Simulation summary

NiWO4(001) in #13, 9.8-Å-thick slab by PBEsol → E_vac − E_VBM 6.3 eV
InGa2Al3Te6, neutral Te vacancy (next to 3 Al) in a sheet, 36-atom cell by r2SCAN (remark: doubtful) → E_vac − E_VBM 5.1 eV
AsI3 in P-31m, sheet, 4 layers by HSE06+D3(BJ) → E_vac − E_VBM 6.5 eV
BeO in P42/mnm, (110) surface, 8.2 Å film by r2SCAN (remark: doubtful: the cell's symmetry or starting geometry may have kept it from a lower structure) → E_vac − E_VBM 5.4 eV
Al2O3(11-20) in #160, 6.0-Å-thick slab by HSE06 → E_vac − E_VBM 7.7 eV
Cd2PCl, thin (11-20)-oriented layer, around 9 Å in thickness, indices relative to the ordered structure's axes by PBEsol → E_vac − E_VBM 5.4 eV
ordered Ga0.25Al0.75P0.25As0.75(010) in #8, 8.0-Å-thick slab by HSE06@PBE → E_vac − E_VBM 5.8 eV
RuSeTe(100) in #31, 9.8-Å-thick slab by HSE06 (remark: doubtful: the step to a band edge, which was taken from another method's bands, may not hold here) → E_vac − E_VBM 5.4 eV
In2AlSb3(11-20) in #156, 4.5-Å-thick slab by HSE06@PBE → E_vac − E_VBM 5.2 eV
ordered Ga0.75Al0.25As0.5P0.5(010) in #8, 5.9-Å-thick slab by PBEsol → E_vac − E_VBM 5.3 eV
wurtzite ZnTe(11-20), 12.8-Å-thick slab by PBEsol → E_vac − E_VBM 5.2 eV; vs experiment: ZnTe (F-43m): ionisation energy = 5.79 eV
α-SnO in #129, free-standing 2D crystal, 2L by r2SCAN+D3(BJ) → E_vac − E_VBM 4.7 eV; vs experiment: SnO (P4/nmm): ionisation energy = 4.65 eV (film, p-type, measured in air, photoelectron spectroscopy in air)
SnSb2Te4 in #166, free-standing 2D crystal, 2L by r2SCAN → E_vac − E_VBM 4.8 eV
rock-salt MgS(001) in #225, 10.4-Å-thick slab by PBEsol → E_vac − E_VBM 5.6 eV
BAlP2(11-20) in #160, 5.3-Å-thick slab by revTPSS → E_vac − E_VBM 4.6 eV
Ga2AlAs2Sb(11-20) in #156, 4.2-Å-thick slab by PBE → E_vac − E_VBM 5.2 eV